DFT results

- NiAs-type PtSn in P6₃/mmc, hexagonal, +2% axial strain in the [112̄0] direction: LDA+SOC calculated band-gap energy 0.0 eV; vs lab value: unstrained PtSn (B8_1, P63/mmc): band gap = 0 eV (a metal, no gap)
- Mn1 O2 Pr1 S1 in P4/mmm, tetragonal: PBE E_f -1.9 eV/atom
- Al4 P3 Sb1 in Cm, monoclinic: PET-OMat-S (machine-learned potential) (remark: without LO-TO splitting) maximum zone-center phonon frequency (no LO-TO splitting) 424 cm-1
- H2 O4 Se1 in P2₁2₁2₁, orthorhombic, +0.5% axial strain in the [010] direction: rev-vdW-DF2 (remark: doubtful) m_h* (harmonic average over directions) 4.873 m₀
- S1 Se1 Zn2 in P3m1, trigonal, -2.4% equibiaxial strain in (0001): SevenNet-0 (machine-learned potential) V/N 21 Å³/atom
- Ge2 Si1 Sn1 in R3m, rhombohedral, +2.4% [0001] uniaxial strain, lateral dimensions fixed: PBEsol density of electronic states g(E) within roughly 0.2 eV on either side of the Fermi level 0.075 states/eV per atom, strain energy E_s 5.857 meV per atom, axial stress under uniaxial loading (tensile positive) 2.973 GPa
- K2ClI in P4/mmm, at 1 GPa: GW (G0W0@PBE) calculated direct band gap 5.670 eV
- C1 P2 V4 in P6̄2m, hexagonal, -1.5% axial strain in the [112̄0] direction: PBE ⟨ε_⊥⟩ 0.432 %